Compound & Space group & Functional & Remark & Hole eff. mass (directional harmonic avg.) [m0] \\
\hline
TiTeSe4O12 & P-1 & PBEsol & doubtful & 1.549 \\